First-principles data

compound, space group, system, method, remark, result
ordered Ta0.6Nb0.4C, Immm, -, DFT (r2SCAN), -, lattice constant a 3.158 Å; lattice constant b 4.475 Å; lattice constant c 15.80 Å
In5GaP3Sb3, P3m1, "Se_Sb center (site 1 of 3), 1 in 9", BLYP+D3, doubtful: it includes the strain energy of another functional's geometry, substitution energy -0.88 eV
LaCo3Ga2, P6/mmm, "Zn substituting for Ga, 1 in 12", r²SCAN+rVV10, doubtful: it includes the strain energy of another functional's geometry, substitution energy 0.44 eV
(010) Ta2NiGe surface, P21/m, 5.4 Å film, DFT (r2SCAN), -, surface energy 2.53 J/m²
Ca2MoN3, P-1, "(001) surface, 11.8 Å film", MVS, -, electron affinity 2.63 eV
tetragonal SiS2, I-42d, "Nb_Si center, 1 in 8", PBEsol+DMFT, -, largest lasting moment of a d shell in the paramagnet 0.885 μB; largest instantaneous moment of a d shell 1.714 μB
ordered Ti4Sn0.5Ge0.5N2O, Imm2, -, MACE-MPA-0 (machine-learned potential), -, shear modulus (Hill average) 93.94 GPa; Young's modulus (Hill average) 236.3 GPa; highest zone-centre vibration of the computed cell 538.5 cm⁻¹; energy of mixing from Ti4SnN2O and Ti4GeN2O in the P-6m2 structure 5.770 meV/atom; Poisson's ratio (Hill average) 0.258; longitudinal speed of sound in a polycrystal 6.955 km/s
Ti4NiCo, P4/mmm, -, DFT (PBEsol), -, density of states within about 0.4 eV of the Fermi level 0.941 states/eV per atom; spin polarisation near the Fermi level -0.91 %
Ca2WO5, C2, "(001) surface, 16.1 Å film", DFT (r2SCAN), -, surface energy 0.68 J/m²
SrH2O2, Pnma, "K substituting for Sr, 1 in 8", hybrid DFT (HSE06), -, calculated widest gap near the Fermi level 5.328 eV; calculated gap between filled and empty levels 0.240 eV; net spin moment of the cell 1 μB; largest spin moment on one atom 0.327 μB
MgCd5S4Te2, Cm, "Zn_Cd center (site 3 of 5), 1 in 15", hybrid DFT (HSE06), -, calculated widest gap near the Fermi level 1.730 eV; calculated gap between filled and empty levels 1.730 eV
VNi3Se4, P-43m, "neutral Se vacancy, 32-atom cell", DFT (PBEsol), -, density of states within about 0.4 eV of the Fermi level 0.780 states/eV per atom
In4GaAlSb6, C2, "Sn substituting for In (site 1 of 4), 25% Sn", DFT (r2SCAN), -, lattice constant a 8.112 Å; lattice constant b 24.25 Å; lattice constant c 3.230 Å; mean distance from the doped site to its 6 nearest neighbours 3.088 Å; change in volume per atom 0.687 %
(010) Sr2SnO2S2 surface, C2/m, 3.8 Å film, hybrid DFT (HSE06), -, ionization energy 7.14 eV
Mg3Ni2In2, R-3m, -, vdW-DF-C09, -, density of states within about 0.4 eV of the Fermi level 0.370 states/eV per atom
WTa4Nb2, Cm, -, DFT (PBEsol), -, formation energy -0.02 eV per atom